Simulation summary

Zr4S2Se5Te [#156] | r2SCAN+D3(BJ) | unit-cell edge length a 3.776 Å | lattice parameter c 24.71 Å
EuF3 [Pnma], Ti substituting for Eu, 25% Ti | GGA-PBEsol | unit-cell edge length a 6.153 Å | unit-cell edge length b 6.868 Å | lattice parameter c 4.686 Å | avg. dopant–NN distance (9 neighbors) 2.160 Å | atomic volume change ΔΩ/Ω0 -1.485 %
Al6GaP7 [#146], Cd atom occupying an Al lattice site (site 2 of 2), 1 in every 12 substituted | r²SCAN | unit-cell edge length a 10.26 Å | lattice parameter c 9.561 Å | avg. dopant–NN distance (4 neighbors) 2.529 Å | atomic volume change ΔΩ/Ω0 1.494 %
RhSrAs [#194] | r²SCAN | unit-cell edge length a 4.180 Å | lattice parameter c 9.172 Å
Sn2Hf3S3Se7 [#156] | r2SCAN+D3(BJ) | unit-cell edge length a 3.741 Å | lattice parameter c 30.73 Å
Pb2SSe [#31] | r²SCAN | unit-cell edge length a 4.294 Å | unit-cell edge length b 12.17 Å | lattice parameter c 4.318 Å | density ρ 7.730 g cm⁻³ | nearest-neighbor distance averaged over all atoms 2.969 Å | closest atom–atom distance 2.926 Å
SnAl5CaBa4 [#187] | r²SCAN | unit-cell edge length a 5.956 Å | lattice parameter c 11.02 Å
Ga7InP5As3 [#6], Sn atom occupying a Ga lattice site (site 2 of 7), 1 in every 28 substituted | r²SCAN | unit-cell edge length a 6.896 Å | unit-cell edge length b 3.973 Å | lattice parameter c 13.11 Å | avg. dopant–NN distance (4 neighbors) 2.545 Å | atomic volume change ΔΩ/Ω0 1.348 %